Simulation summary

- Ga3NP2 in P3m1: PBE+D3 (remark: doubtful: it includes the strain energy of another functional's geometry) ΔE_f -0.23 eV per atom
- CuBiTe2 (copper bismuth telluride) in P-4m2: PBE+D3(BJ) ΔE_f 0.18 eV per atom; vs experiment: CuBiTe2 (phase not stated): formation enthalpy -61.3 kJ/mol (298 K, EMF)
- TmCo4C (thulium cobalt carbide) in P6/mmm: PBE ΔE_f -0.18 eV per atom
- TiCoNi3Si10 in R3m: AM05 (remark: doubtful: it includes the strain energy of another functional's geometry) ΔE_f -0.48 eV per atom
- GeBiInTe4 in I-4m2: PBEsol ΔE_f -0.07 eV per atom
- Ag6InBi intermetallic in Pmm2: PET-MAD-S 1.6 (machine-learned potential) ΔE_f 0.03 eV per atom
- YScAl2O6 in P21/c: PBE (remark: doubtful: it includes the strain energy of another functional's geometry) ΔE_f -3.06 eV per atom
- Ti3ReS4Se4 in P-6m2: PET-OMat-S (machine-learned potential) (remark: doubtful: it includes the strain energy of another functional's geometry) ΔE_f -0.82 eV per atom
- CaZrNi4Ge4 (calcium zirconium nickel germanide) in C2/m: PBEsol ΔE_f -0.59 eV per atom
- Pb3W2O9 (lead tungsten oxide) in R-3c: PBE (remark: doubtful: it includes the strain energy of another functional's geometry) ΔE_f -1.70 eV per atom
- ordered Hf0.5Zr0.5Si2 in Amm2: PBE ΔE_f -0.61 eV per atom
- BiInSb2Te6 in R3m: vdW-DF-cx (remark: doubtful: it includes the strain energy of another functional's geometry) ΔE_f -0.17 eV per atom
- ilmenite-type SnTiO3: MACE-MPA-0 (machine-learned potential) ΔE_f -2.51 eV per atom
- KScPb2S6 (potassium scandium lead sulfide) in Amm2: MACE-MPA-0 (machine-learned potential) ΔE_f -0.69 eV per atom
- Al2Cu intermetallic in P4/mmm: MACE-MPA-0 (machine-learned potential) ΔE_f -0.02 eV per atom; vs experiment: Al2Cu (I4/mcm): formation enthalpy -9.75 kcal/mol (298 K)
- BPO4 in C2: MACE-MPA-0 (machine-learned potential) ΔE_f -2.24 eV per atom
- TaVCo6 in P-6m2: AM05 (remark: doubtful: it includes the strain energy of another functional's geometry) ΔE_f -0.23 eV per atom
- Ni3Cd4 intermetallic in C2/m: PBE ΔE_f 0.10 eV per atom
- K2GeAs2 in Ibam: rev-vdW-DF2 (remark: doubtful: it includes the strain energy of another functional's geometry) ΔE_f -0.39 eV per atom
- LuGaAl2O6 (lutetium gallium aluminum oxide) in R3: MACE-MPA-0 (machine-learned potential) ΔE_f -2.97 eV per atom
- MgSnCS in R3m: PBEsol ΔE_f 0.36 eV per atom
- ZnSnGe2O4 in I4mm: LDA (remark: doubtful: it includes the strain energy of another functional's geometry) ΔE_f -1.39 eV per atom
- BeGa2P2S in P-6m2: SevenNet-0 (machine-learned potential) ΔE_f -0.09 eV per atom
- Mg2MnTa2O8 in C2/c: PBE+U ΔE_f -3.11 eV per atom